DFT results

According to LAK on r2SCAN geometries, an O atom (bonded to 2 In, 1 Ga and 1 Zn; 2.76 Å from the defect) at interstitial H (charge +1; as a hydroxyl; nearest metals Zn at 2.3 Å, Ga at 2.4 Å, Zn at 2.4 Å, In at 2.6 Å and Zn at 2.7 Å) in amorphous InGaZnO₄ cooled from the melt at 3 K/ps (remark: such values missed their lab check; a learned potential made the glass; the sign means little, as η is near 1) has an oxygen-17 quadrupolar coupling C_Q of 1.85 MHz.
At the HSE06 on r2SCAN geometries level, an O atom (bonded to 2 In and 2 Zn at 2.04 to 2.19 Å) in amorphous InGaZnO_x (In/Ga/Zn molar ratio 3/1/2) (quenched sample no. 6, free of defects) (remark: such values missed their lab check; a learned potential made the glass) shows an oxygen-17 quadrupolar coupling C_Q of -4.15 MHz.
According to HSE06 on r2SCAN geometries, an O atom (bonded to 1 In and 2 Ga; 3.50 Å from the defect) at interstitial H (charge -1; as a hydroxyl; nearest metals Zn at 2.5 Å, Zn at 2.5 Å, Zn at 2.5 Å, Ga at 3.2 Å and Ga at 3.2 Å) in amorphous In-Ga-Zn oxide (In:Ga:Zn = 1:2:1) (remark: such values missed their lab check; a learned potential made the glass; metals trap two of the electrons, and in HSE06 such forms are almost never as stable as charge +1; includes a lasting rearrangement of the glass) has an oxygen-17 quadrupolar coupling C_Q of 6.67 MHz.
According to r2SCAN, an O atom (bonded to 2 In and 1 Ga at 1.87 to 2.09 Å) in amorphous InGaZnO_x (In/Ga/Zn molar ratio 4/2/3) (quenched sample no. 4, free of defects) (remark: such values missed their lab check; a learned potential made the glass) has an oxygen-17 quadrupolar coupling C_Q of 5.03 MHz and a η (EFG) of 0.25.